Computed values

TiSiC<sub>2</sub> [#186]; PBEsol; m<sub>e</sub>*: 0.65 mₑ
barium hafnium tantalum oxide (BaHfTa<sub>2</sub>O<sub>8</sub>) [#164]; SCAN; m<sub>e</sub>*: 0.96 mₑ
C<sub>24</sub>H<sub>16</sub>F<sub>4</sub>I<sub>2</sub>N<sub>2</sub> [#2], uniaxial [010] strain of +2.4%, laterally clamped; vdW-DF-cx (remark: doubtful); m<sub>e</sub>*: 7.47 mₑ
ordered Mg<sub>0.8</sub>Zn<sub>0.2</sub>S [#160], uniaxial strain ε = +0.75% along [11-20]; AK13; m<sub>e</sub>*: 0.45 mₑ
BaAl<sub>2</sub>O<sub>4</sub> (barium aluminate) [#182]; AK13 (remark: doubtful); m<sub>e</sub>*: 0.58 mₑ
BaB2O3F2 [P31m], on the lattice of PbB2O3F2; SCAN+rVV10; m<sub>e</sub>*: 1.72 mₑ
C5H4I2OS2 [C2/c]; r2SCAN+D3(BJ); m<sub>e</sub>*: 1.02 mₑ
C<sub>8</sub>H<sub>10</sub>N<sub>14</sub>O<sub>4</sub> [#2], +2% isotropic strain within the (001) plane; r2SCAN+D4 (remark: doubtful); m<sub>e</sub>*: 4.18 mₑ